| formula | space group | case | theory | result |
|---|---|---|---|---|
| IrIn2(110) surface | Fm-3m, No. 225 | 4.5 Å thick film | v2-sregTM | density of states within about 0.2 eV of the Fermi level 0.609 states/eV per atom |
| Cr4Ga(101) surface | I4/m, No. 87 | 7.9 Å thick film | TM | work function 3.79 eV |